We ran rMS-RPBEl on SbGa2NAs2 (Imm2) and found that its density of states within about 0.2 eV of the Fermi level is 0.309 states/eV per atom.